Simulation summary

## Al-terminated Al3Ti(110) slab with one H atom substituted for Al in its uppermost atomic plane, H sits at the side of the vacancy, whose formation is included
rev-vdW-DF2 results
z(H) − z(top atoms of clean surface): 0.38 Å
off-site relaxation distance of hydrogen: 1.83 Å
minimum H–Al interatomic distance: 1.71 Å
minimum H–Ti interatomic distance: 1.96 Å
Bader effective charge of H: -0.70 e
maximum atomic displacement d_max in the host: 0.17 Å